Simulation summary

| crystal | space group | case | functional | result |
|---|---|---|---|---|
| C54-titanium disilicide | - | - | DFT (PBEsol) | average DOS within approximately ±0.4 eV of the Fermi level 0.368 states/eV per atom |
| orthorhombic Nb2IrPdSi2 | Pmc2_1 | (010)-oriented surface, 7.3 Å film | MACE-MPA-0 (machine-learned potential) | E_surf 2.31 J m⁻² |
| trigonal In4Ga2Te3Se3 | P3m1 | - | r²SCAN+rVV10+SOC | calculated widest DOS gap near the Fermi level EF 0.584 eV; calculated energy separation between the highest filled and lowest empty states 0.584 eV |
| orthorhombic Cu2HgSiSe2Te2 | Fmm2 | - | DFT (PBEsol) | average DOS within approximately ±0.4 eV of the Fermi level 0.160 states/eV per atom |